Calculated properties

1. alpha-GaN, substitutional manganese on the gallium site, charge +1, spin 3/2, about Cs symmetry, nucleus: Ga with 4 N at 1.93 to 2.00 Å, 3.21 Å from the atom with the most spin, mean of 2 alike: PBEsol on HSE06 geometries quadrupole coupling eQVzz/h of ⁶⁹Ga 15.1 MHz, net spin on the atom (in its Voronoi cell) 0.014 electrons
2. a-GaZnO (Ga:Zn = 5:1), O atom (bonded to 3 Ga at 1.86 to 1.93 Å), non-defective cell, melt-quench realization 6: r2SCAN with semicore states (remark: such values missed their lab check; a learned potential made the glass) quadrupole coupling C_Q of ¹⁷O 6.30 MHz
3. amorphous InGaZnO4 of low density (5.53 g/cm³), In atom (bonded to 5 O; 3.30 Å from the defect) at an O vacancy with one H 2.2 Å away (charge -1; as H on metal; the missing O was bonded to 2 In and 1 Ga; the metals nearest to the vacant site are In at 1.4 Å, In at 1.9 Å, Ga at 2.9 Å, Zn at 3.0 Å and Ga at 3.1 Å): LAK on r2SCAN geometries (remark: such values missed their lab check, which had only other elements; a learned potential made the glass; it may ionize in a larger cell; metals trap two of the electrons, and in HSE06 such forms are almost never as stable as charge +1; the sign means little, as η is near 1) quadrupole coupling C_Q of ¹¹⁵In 104 MHz
4. beta-N$_4$Si$_3$, substitutional osmium on the silicon site, charge +1, spin 1/2, about Cs symmetry, nucleus: Os with 4 N at 1.84 to 1.96 Å, part of the defect and with the most spin: PBEsol on HSE06 geometries net spin on the atom (in its Voronoi cell) 0.508 electrons